Computed values

Within r²SCAN+rVV10, P on S's site beside a vacancy of S across the layer in free-standing monolayer 2H-MoS2 (remark: not checked against measurements) is found to have a formation energy when neutral (from black P and α-S) of 4.83 eV.